[r2SCAN+rVV10] CdTiBr6 (R-3): directionally averaged hole effective mass (harmonic mean) = 0.917 m_e